Computed values

TPSS gives pyrochlore cadmium pyrotantalate (remark: doubtful) a hole effective mass m_h* harmonically averaged over directions of 1.628 m_e.